Computed values

Formula; Symmetry; Case; Functional; Result
monoclinic intermetallic La₄AgAuGa₄; Cm, monoclinic; -; PET-OMAD-S (machine-learned potential); bulk elastic modulus 62 GPa
tetragonal As4 In5 N1; I4/mmm, tetragonal; -; PET-OMat-S (machine-learned potential); ΔEf 0.14 eV atom⁻¹
tetragonal intermetallic Pd₉NiAg₂; P4/mmm, tetragonal; (001)-plane biaxial strain: -3%; WC; computed bandgap energy 0.00 eV
tetragonal intermetallic LuNiGa₅; P4/mmm, tetragonal; -; DFT-PBEsol; cell volume per atom 16.3 Å3/atom